The (010) surface of NiWO4 (space group P2/c) (11.2 Å film) was studied in vdW-DF (remark: not the ground state), where its largest spin moment on one atom equals 1.574 μB. Within r²SCAN, tetragonal CoMn3 (space group I4/mmm) (remark: doubtful: it includes the strain energy of another functional's geometry) is found to have a formation energy of 0.1 eV per atom. A neutral missing Ga atom (site 2 of 2) in δ-Ga2O3 (calculated in a cell of 40 atoms) was studied in r²SCAN, where its mean outward shift of the defect site's first shell of neighbours equals 0.177 Å and its largest shift of a host atom equals 0.196 Å. The (110) surface of tetragonal CoCuNiTi (space group P4mm) (8.4 Å thin film) was studied in DFT-LDA, where its density of states within about 0.2 eV of the Fermi level equals 0.884 states/eV per atom, its spin polarisation near the Fermi level equals -2.49 % and its largest spin moment on one atom equals 0.052 μB. The (100) surface of orthorhombic Bi2Ca2Cd (space group Cmc2_1) (9.5 Å thin film) was studied in r²SCAN, where its surface energy equals 0.7 J/m². Within vdW-DF, a neutral W-on-Ta antisite (site 4 of 5) in tetragonal MoTa14W (space group P4/mmm) (calculated in a cell of 32 atoms) is found to have a density of states within about 0.4 eV of the Fermi level of 1.182 states/eV per atom. The (100) surface of tetragonal Ni2SnZr2 (space group P4_2/mnm) (10.5 Å thin film) was studied in r²SCAN, where its mean distance to the nearest neighbour equals 2.585 Å, its distance between the film's outermost nuclei equals 9.285 Å and its shortest distance between two atoms equals 2.461 Å. The (100) surface of BeCN2 (space group I-4m2) (5.9 Å film) was studied in MGGAC, where its electron affinity equals 1.4 eV. A substitutional K impurity at the Ba site (site 1 of 2) in orthorhombic Ba3LaTe4 (space group Cmmm) (1/12 substitution) was studied in HSE, where its substitution energy equals 0.7 eV. A two-dimensional structure of rhombohedral AsSnTe3 (space group R3m) (2 ML) was studied in HSE, where its density of states within about 0.2 eV of the Fermi level equals 0.393 states/eV per atom. Neutral C in an interstitial position in tetragonal CuSe8Ti4 (space group I-4m2) (calculated in a cell of 26 atoms) was studied in r²SCAN, where its density of states within about 0.4 eV of the Fermi level equals 0.244 states/eV per atom. Within r²SCAN, the (100) surface of tetragonal InPtRhSc (space group I-4m2) (8.5 Å thin film) is found to have a density of states within about 0.2 eV of the Fermi level of 0.402 states/eV per atom. Within rSCAN, a two-dimensional structure of Cu2MoSe4 is found to have an ionization potential of 5.5 eV. Within DFT-LDA, a neutral Tl-on-Ba antisite in hexagonal Ba2Cl2PTl (space group P-6m2) (24-atom cell, μi = μi(pure element)) (remark: doubtful: it includes the strain energy of another functional's geometry) is found to have a formation energy of 1.9 eV. Within r²SCAN, Li substituting for Cu (4-fold site) in Cu4O3 (space group I41/amd) (1 in 16) is found to have a density of states within about 0.4 eV of the Fermi level of 0.307 states/eV per atom, a spin polarisation near the Fermi level of 31.23 %, a net spin moment of the cell of 6.012 μB and a largest spin moment on one atom of 0.595 μB. A neutral missing Zn atom (site 1 of 2) in tetragonal CdTe4Zn3 (space group P-4m2) (32-atom cell, μi = μi(pure element)) was studied in r²SCAN, where its formation energy equals 2.7 eV. rhombohedral Ag2Cu3Pd6 (space group R-3m) was studied in PET-OMat-S (machine-learned potential), where its elastic constant C44 equals 43.05 GPa and its Poisson's ratio (Hill average) equals 0.340. monoclinic Nb3Ni5Sb5 (space group C2) was studied in HSE, where its theoretical smallest direct gap equals 1.042 eV and its hole mass (harmonic mean over directions) equals 0.756 m_e. Within r²SCAN, the (110) surface of tetragonal Sn3Te (space group P4/mmm) (9.2 Å thin film) is found to have a mean distance to the nearest neighbour of 3.007 Å, a distance between the film's outermost nuclei of 6.192 Å and a shortest distance between two atoms of 2.933 Å. A substitutional Mo impurity at the Ti site (site 3 of 3) in monoclinic MgN6Ti5 (space group C2/m) (1/15 substitution) was studied in HSE, where its density of states within about 0.4 eV of the Fermi level equals 0.222 states/eV per atom. Within HSE06+D3(BJ), triclinic ClRe3S11Ta3 (space group P1) (near pair) (remark: doubtful: it includes the strain energy of another functional's geometry) is found to have an interaction energy of the pair (negative for attraction) of 0.497 eV. A neutral missing P atom (4-fold site) in tetragonal AlLa2Ni4P3 (space group P-4m2) (calculated in a cell of 30 atoms) was studied in mBEEF, where its density of states within about 0.4 eV of the Fermi level equals 0.642 states/eV per atom. Within vdW-DF, a substitutional Sn impurity at the Si site in tetragonal Ni2Si2Zr (space group I4/mmm) (1/10 substitution) is found to have a density of states within about 0.4 eV of the Fermi level of 0.599 states/eV per atom. monoclinic I6SeSr6Te2 (space group C2/m) was studied in r²SCAN (remark: doubtful: it includes the strain energy of another functional's geometry), where its formation energy equals -2.1 eV per atom. Within SCAN+rVV10, neutral H in an interstitial position in hexagonal PPdSr (space group P-6m2) (calculated in a cell of 24 atoms) (remark: doubtful) is found to have a density of states within about 0.4 eV of the Fermi level of 0.354 states/eV per atom. The (100) surface of HfNb2Ga2 (space group P4/mbm) (14.0 Å film) was studied in HSE (remark: doubtful: it includes the strain energy of another functional's geometry), where its surface energy equals 2.7 J/m². Within optB88-vdW, the (100) surface of monoclinic AuBr3K (space group C2/m) (21.5 Å thin film) is found to have a theoretical band gap of 0.6 eV. Cr substituting for Si in Si (space group Ia-3) (1 in 64) was studied in GGA-PBEsol, where its substitution energy equals 1.5 eV. Ba2Sr2Au4AsP3 (space group C2) was studied in r²SCAN, where its density equals 7.780 g/cm³, its mean distance to the nearest neighbour equals 2.731 Å, its lattice constant a equals 6.263 Å, its lattice constant b equals 15.29 Å, its lattice constant c equals 6.265 Å and its β of the conventional cell equals 90.59 °. Within HSE, orthorhombic Cu6Pt5Zn (space group Immm) (remark: doubtful: it includes the strain energy of another functional's geometry) is found to have a formation energy of -0.3 eV per atom. trigonal C3NbTa5 (space group P3m1) was studied in mBEEF, where its density of states within about 0.4 eV of the Fermi level equals 0.278 states/eV per atom. The (010) surface of monoclinic CuInPd4 (space group C2/m) (7.6 Å thin film) was studied in r²SCAN (remark: doubtful), where its density of states within about 0.2 eV of the Fermi level equals 0.533 states/eV per atom.